Simulation summary

Within scalar-relativistic LDA, a neutral Sr atom interacting with a neutral In atom in vacuum (lowest electronic state found, relative to the separated-atom limit) (remark: not checked against measurements) is found to have an interaction energy ΔE_int at 0.3 Å of 10955.3 eV, an interaction energy ΔE_int at 0.35 Å of 7496.3 eV, an interaction energy ΔE_int at 0.4 Å of 5240.0 eV, an interaction energy ΔE_int at 0.45 Å of 3699.7 eV, an interaction energy ΔE_int at 0.5 Å of 2699.1 eV and an interaction energy ΔE_int at 0.6 Å of 1550.5 eV.

Within scalar-relativistic ωB97M-V, a neutral F atom interacting with a neutral Ti atom in vacuum (lowest electronic state found, relative to the separated-atom limit) (remark: not checked against measurements) is found to have an interaction energy ΔE_int at 0.125 Å of 9890.1 eV, an interaction energy ΔE_int at 0.15 Å of 7225.2 eV, an interaction energy ΔE_int at 0.2 Å of 4167.5 eV, an interaction energy ΔE_int at 0.25 Å of 2593.6 eV, an interaction energy ΔE_int at 0.3 Å of 1723.4 eV and an interaction energy ΔE_int at 0.35 Å of 1210.8 eV.

Within scalar-relativistic r2SCAN, a neutral Ne atom interacting with a neutral Sc atom in vacuum (lowest electronic state found, relative to the separated-atom limit) (remark: not checked against measurements) is found to have an interaction energy ΔE_int at 0.4 Å of 965.9 eV, an interaction energy ΔE_int at 0.45 Å of 711.1 eV, an interaction energy ΔE_int at 0.5 Å of 518.6 eV, an interaction energy ΔE_int at 0.6 Å of 284.2 eV, an interaction energy ΔE_int at 0.7 Å of 166.7 eV and an interaction energy ΔE_int at 0.8 Å of 104.9 eV.

a neutral Ga atom interacting with a neutral Sn atom in vacuum (lowest electronic state found, relative to the separated-atom limit) was studied in scalar-relativistic r2SCAN (remark: not checked against measurements), where its interaction energy ΔE_int at 1.3 Å equals 42.76 eV, its interaction energy ΔE_int at 1.4 Å equals 27.41 eV, its interaction energy ΔE_int at 1.5 Å equals 17.49 eV, its interaction energy ΔE_int at 1.6 Å equals 10.95 eV, its interaction energy ΔE_int at 1.8 Å equals 3.665 eV and its interaction energy ΔE_int at 2 Å equals 0.441 eV.

a neutral Hg atom interacting with a neutral Pb atom in vacuum (lowest electronic state found, relative to the separated-atom limit) was studied in scalar-relativistic ωB97M-V (remark: not checked against measurements), where its interaction energy ΔE_int at 1 Å equals 416.4 eV and its interaction energy ΔE_int at 1.1 Å equals 269.2 eV.

a neutral Ne atom interacting with a neutral Ni atom in vacuum (lowest electronic state found, relative to the separated-atom limit) was studied in scalar-relativistic LDA (remark: not checked against measurements), where its interaction energy ΔE_int at 0.45 Å equals 741.0 eV, its interaction energy ΔE_int at 0.5 Å equals 532.3 eV, its interaction energy ΔE_int at 0.6 Å equals 294.0 eV, its interaction energy ΔE_int at 0.7 Å equals 174.0 eV, its interaction energy ΔE_int at 0.8 Å equals 106.4 eV and its interaction energy ΔE_int at 0.9 Å equals 64.51 eV.

a neutral Al atom interacting with a neutral Ru atom in vacuum (lowest electronic state found, relative to the separated-atom limit) was studied in scalar-relativistic Hartree-Fock (remark: not checked against measurements), where its interaction energy ΔE_int at 0.5 Å equals 1097.2 eV, its interaction energy ΔE_int at 0.6 Å equals 622.8 eV, its interaction energy ΔE_int at 0.7 Å equals 380.4 eV, its interaction energy ΔE_int at 0.8 Å equals 241.4 eV, its interaction energy ΔE_int at 0.9 Å equals 155.0 eV and its interaction energy ΔE_int at 1 Å equals 99.14 eV.

Within scalar-relativistic CCSD(T), an isolated pair of neutral B and Lu atoms (lowest electronic state found, relative to the separate atoms) (remark: not checked against measurements) is found to have an interaction energy ΔE_int at 1.8 Å of -0.163 eV.

Within scalar-relativistic MP2, an isolated pair of neutral Fe and Tl atoms (lowest electronic state found, relative to the separate atoms) (remark: not checked against measurements; lacks spin-orbit coupling, which matters here) is found to have an interaction energy ΔE_int at 1 Å of 182.5 eV, an interaction energy ΔE_int at 1.1 Å of 118.6 eV, an interaction energy ΔE_int at 1.2 Å of 78.50 eV, an interaction energy ΔE_int at 1.3 Å of 52.72 eV, an interaction energy ΔE_int at 2 Å of 2.152 eV and an interaction energy ΔE_int at 2.2 Å of 0.649 eV.

Within scalar-relativistic Hartree-Fock, a neutral Li atom interacting with a neutral S atom in vacuum (lowest electronic state found, relative to the separated-atom limit) (remark: not checked against measurements) is found to have an interaction energy ΔE_int at 0.05 Å of 9865.8 eV, an interaction energy ΔE_int at 0.07 Å of 6310.8 eV, an interaction energy ΔE_int at 0.1 Å of 3766.5 eV, an interaction energy ΔE_int at 0.125 Å of 2653.7 eV, an interaction energy ΔE_int at 0.15 Å of 1964.5 eV and an interaction energy ΔE_int at 0.2 Å of 1201.6 eV.

Within scalar-relativistic Hartree-Fock, an isolated pair of neutral Nb and Ba atoms (lowest electronic state found, relative to the separate atoms) (remark: not checked against measurements) is found to have an interaction energy ΔE_int at 0.8 Å of 658.7 eV, an interaction energy ΔE_int at 0.9 Å of 426.2 eV, an interaction energy ΔE_int at 1 Å of 284.3 eV, an interaction energy ΔE_int at 1.1 Å of 192.3 eV, an interaction energy ΔE_int at 1.2 Å of 131.0 eV and an interaction energy ΔE_int at 1.3 Å of 89.44 eV.

Within scalar-relativistic ωB97M-V, a free pair of neutral rhodium atoms (lowest electronic state found, relative to the separated-atom limit) (remark: not checked against measurements) is found to have an interaction energy ΔE_int at 0.8 Å of 550.3 eV, an interaction energy ΔE_int at 0.9 Å of 321.4 eV, an interaction energy ΔE_int at 1 Å of 192.2 eV, an interaction energy ΔE_int at 1.1 Å of 116.5 eV, an interaction energy ΔE_int at 1.2 Å of 71.07 eV and an interaction energy ΔE_int at 1.3 Å of 43.30 eV.

Within scalar-relativistic MP2, a neutral Ne atom interacting with a neutral Pb atom in vacuum (lowest electronic state found, relative to the separated-atom limit) (remark: not checked against measurements; lacks spin-orbit coupling, which matters here) is found to have an interaction energy ΔE_int at 1.5 Å of 12.21 eV, an interaction energy ΔE_int at 1.6 Å of 8.039 eV, an interaction energy ΔE_int at 1.8 Å of 3.547 eV, an interaction energy ΔE_int at 2 Å of 1.576 eV, an interaction energy ΔE_int at 2.2 Å of 0.689 eV and an interaction energy ΔE_int at 2.4 Å of 0.286 eV.

Within scalar-relativistic CCSD(T), a neutral Ga atom interacting with a neutral Y atom in vacuum (lowest electronic state found, relative to the separated-atom limit) (remark: not checked against measurements) is found to have an interaction energy ΔE_int at 0.9 Å of 216.0 eV, an interaction energy ΔE_int at 1 Å of 140.0 eV, an interaction energy ΔE_int at 1.1 Å of 92.46 eV, an interaction energy ΔE_int at 1.2 Å of 61.58 eV, an interaction energy ΔE_int at 1.3 Å of 41.23 eV and an interaction energy ΔE_int at 1.4 Å of 27.75 eV.

Within scalar-relativistic Hartree-Fock, a neutral Se atom interacting with a neutral Sr atom in vacuum (lowest electronic state found, relative to the separated-atom limit) (remark: not checked against measurements) is found to have an interaction energy ΔE_int at 0.3 Å of 8268.5 eV, an interaction energy ΔE_int at 0.35 Å of 5602.9 eV, an interaction energy ΔE_int at 0.4 Å of 3881.0 eV, an interaction energy ΔE_int at 0.45 Å of 2780.4 eV, an interaction energy ΔE_int at 0.5 Å of 2066.1 eV and an interaction energy ΔE_int at 0.6 Å of 1132.5 eV.

a neutral Pd atom interacting with a neutral Au atom in vacuum (lowest electronic state found, relative to the separated-atom limit) was studied in scalar-relativistic MP2 (remark: not checked against measurements), where its interaction energy ΔE_int at 1.5 Å equals 30.23 eV, its interaction energy ΔE_int at 1.6 Å equals 18.48 eV, its interaction energy ΔE_int at 1.8 Å equals 6.033 eV, its interaction energy ΔE_int at 2 Å equals 0.994 eV, its interaction energy ΔE_int at 2.2 Å equals -0.857 eV and its interaction energy ΔE_int at 2.4 Å equals -1.325 eV.

a neutral Tc atom interacting with a neutral Tl atom in vacuum (lowest electronic state found, relative to the separated-atom limit) was studied in scalar-relativistic PBE0 (remark: not checked against measurements), where its interaction energy ΔE_int at 0.9 Å equals 452.8 eV and its interaction energy ΔE_int at 1 Å equals 283.7 eV.

Within scalar-relativistic PBE0, a neutral Na atom interacting with a neutral Ga atom in vacuum (lowest electronic state found, relative to the separated-atom limit) (remark: not checked against measurements) is found to have an interaction energy ΔE_int at 1 Å of 54.80 eV, an interaction energy ΔE_int at 1.1 Å of 34.96 eV, an interaction energy ΔE_int at 1.2 Å of 23.12 eV, an interaction energy ΔE_int at 1.3 Å of 15.80 eV, an interaction energy ΔE_int at 1.4 Å of 11.10 eV and an interaction energy ΔE_int at 1.5 Å of 7.936 eV.

a neutral N atom interacting with a neutral Au atom in vacuum (lowest electronic state found, relative to the separated-atom limit) was studied in scalar-relativistic MP2 (remark: not checked against measurements), where its interaction energy ΔE_int at 1.1 Å equals 30.49 eV, its interaction energy ΔE_int at 1.2 Å equals 16.89 eV, its interaction energy ΔE_int at 1.3 Å equals 8.616 eV, its interaction energy ΔE_int at 1.4 Å equals 3.727 eV, its interaction energy ΔE_int at 1.5 Å equals 0.981 eV and its interaction energy ΔE_int at 1.6 Å equals -0.452 eV.

a neutral Rb atom interacting with a neutral Os atom in vacuum (lowest electronic state found, relative to the separated-atom limit) was studied in scalar-relativistic MP2 (remark: not checked against measurements; lacks spin-orbit coupling, which matters here), where its interaction energy ΔE_int at 1.1 Å equals 143.6 eV, its interaction energy ΔE_int at 1.2 Å equals 91.18 eV, its interaction energy ΔE_int at 1.3 Å equals 58.29 eV, its interaction energy ΔE_int at 1.4 Å equals 37.31 eV, its interaction energy ΔE_int at 1.5 Å equals 23.71 eV and its interaction energy ΔE_int at 1.6 Å equals 14.62 eV.

a neutral Kr atom interacting with a neutral Mo atom in vacuum (lowest electronic state found, relative to the separated-atom limit) was studied in scalar-relativistic CCSD(T) (remark: not checked against measurements), where its interaction energy ΔE_int at 0.45 Å equals 3217.8 eV, its interaction energy ΔE_int at 0.5 Å equals 2299.5 eV, its interaction energy ΔE_int at 0.6 Å equals 1244.1 eV, its interaction energy ΔE_int at 0.7 Å equals 738.3 eV, its interaction energy ΔE_int at 0.8 Å equals 465.6 eV and its interaction energy ΔE_int at 0.9 Å equals 301.2 eV.

a neutral Ir atom interacting with a neutral Hg atom in vacuum (lowest electronic state found, relative to the separated-atom limit) was studied in scalar-relativistic r2SCAN (remark: not checked against measurements), where its interaction energy ΔE_int at 1 Å equals 349.4 eV and its interaction energy ΔE_int at 1.1 Å equals 221.8 eV.

Within scalar-relativistic r2SCAN, a neutral Mg atom interacting with a neutral Cd atom in vacuum (lowest electronic state found, relative to the separated-atom limit) (remark: not checked against measurements) is found to have an interaction energy ΔE_int at 1.1 Å of 66.17 eV, an interaction energy ΔE_int at 1.2 Å of 43.33 eV, an interaction energy ΔE_int at 1.3 Å of 29.10 eV, an interaction energy ΔE_int at 1.4 Å of 20.06 eV, an interaction energy ΔE_int at 1.5 Å of 14.17 eV and an interaction energy ΔE_int at 1.6 Å of 10.21 eV.

a neutral S atom interacting with a neutral Tc atom in vacuum (lowest electronic state found, relative to the separated-atom limit) was studied in scalar-relativistic MP2 (remark: not checked against measurements), where its interaction energy ΔE_int at 0.7 Å equals 446.0 eV, its interaction energy ΔE_int at 0.8 Å equals 278.9 eV, its interaction energy ΔE_int at 0.9 Å equals 172.5 eV, its interaction energy ΔE_int at 1 Å equals 104.9 eV, its interaction energy ΔE_int at 1.1 Å equals 64.13 eV and its interaction energy ΔE_int at 1.2 Å equals 39.04 eV.

a neutral Kr atom interacting with a neutral W atom in vacuum (lowest electronic state found, relative to the separated-atom limit) was studied in scalar-relativistic PBE0 (remark: not checked against measurements; lacks spin-orbit coupling, which matters here), where its interaction energy ΔE_int at 1.8 Å equals 8.741 eV, its interaction energy ΔE_int at 2 Å equals 4.116 eV, its interaction energy ΔE_int at 2.2 Å equals 2.178 eV, its interaction energy ΔE_int at 2.4 Å equals 1.061 eV, its interaction energy ΔE_int at 2.6 Å equals 0.533 eV and its interaction energy ΔE_int at 2.8 Å equals 0.274 eV.

Within scalar-relativistic ωB97M-V, an isolated pair of neutral Si and Rh atoms (lowest electronic state found, relative to the separate atoms) (remark: not checked against measurements) is found to have an interaction energy ΔE_int at 0.2 Å of 11303.8 eV, an interaction energy ΔE_int at 0.25 Å of 6926.6 eV, an interaction energy ΔE_int at 0.3 Å of 4553.6 eV, an interaction energy ΔE_int at 0.35 Å of 3171.7 eV, an interaction energy ΔE_int at 0.4 Å of 2257.3 eV and an interaction energy ΔE_int at 0.45 Å of 1613.5 eV.

a neutral S atom interacting with a neutral Co atom in vacuum (lowest electronic state found, relative to the separated-atom limit) was studied in scalar-relativistic MP2 (remark: not checked against measurements; far from CCSD(T), as second order isn't enough), where its interaction energy ΔE_int at 1.2 Å equals 18.12 eV.

Within scalar-relativistic CCSD(T), an isolated pair of neutral O and Na atoms (lowest electronic state found, relative to the separate atoms) (remark: not checked against measurements) is found to have an interaction energy ΔE_int at 0.7 Å of 76.31 eV, an interaction energy ΔE_int at 0.8 Å of 47.18 eV, an interaction energy ΔE_int at 0.9 Å of 31.00 eV, an interaction energy ΔE_int at 1 Å of 21.33 eV, an interaction energy ΔE_int at 1.2 Å of 8.580 eV and an interaction energy ΔE_int at 1.3 Å of 4.282 eV.

Within scalar-relativistic Hartree-Fock, a neutral Hf atom interacting with a neutral Pt atom in vacuum (lowest electronic state found, relative to the separated-atom limit) (remark: not checked against measurements) is found to have an interaction energy ΔE_int at 1 Å of 284.4 eV.

a neutral Li atom interacting with a neutral Sc atom in vacuum (lowest electronic state found, relative to the separated-atom limit) was studied in scalar-relativistic ωB97M-V (remark: not checked against measurements), where its interaction energy ΔE_int at 0.3 Å equals 682.3 eV, its interaction energy ΔE_int at 0.35 Å equals 473.9 eV, its interaction energy ΔE_int at 0.4 Å equals 338.6 eV, its interaction energy ΔE_int at 0.45 Å equals 249.2 eV, its interaction energy ΔE_int at 0.5 Å equals 188.8 eV and its interaction energy ΔE_int at 0.6 Å equals 116.2 eV.

Within scalar-relativistic Hartree-Fock, a neutral Cs atom interacting with a neutral Lu atom in vacuum (lowest electronic state found, relative to the separated-atom limit) (remark: not checked against measurements) is found to have an interaction energy ΔE_int at 1.5 Å of 50.98 eV, an interaction energy ΔE_int at 1.6 Å of 37.25 eV, an interaction energy ΔE_int at 1.8 Å of 20.35 eV, an interaction energy ΔE_int at 2 Å of 11.37 eV, an interaction energy ΔE_int at 2.2 Å of 6.436 eV and an interaction energy ΔE_int at 2.4 Å of 3.614 eV.

a neutral C atom interacting with a neutral Mo atom in vacuum (lowest electronic state found, relative to the separated-atom limit) was studied in scalar-relativistic MP2 (remark: not checked against measurements), where its interaction energy ΔE_int at 0.4 Å equals 1002.8 eV, its interaction energy ΔE_int at 0.45 Å equals 724.9 eV, its interaction energy ΔE_int at 0.5 Å equals 537.6 eV, its interaction energy ΔE_int at 0.6 Å equals 309.8 eV, its interaction energy ΔE_int at 0.7 Å equals 180.7 eV and its interaction energy ΔE_int at 0.8 Å equals 104.7 eV.